Q: What does DFT (r2SCAN) give for cubic BaF2 (space group Fm-3m) (fluorite structure, (111)[11-2] shear, other stress components relaxed) (remark: past the first instability in r2SCAN)?
A: The minimum acoustic wave modulus ρv_min² (28% shear strain) is 4.5 GPa, the minimum acoustic wave modulus ρv_min² (31.5% shear strain) is -0.4 GPa and the minimum acoustic wave modulus ρv_min² (35% shear strain) is -5.9 GPa.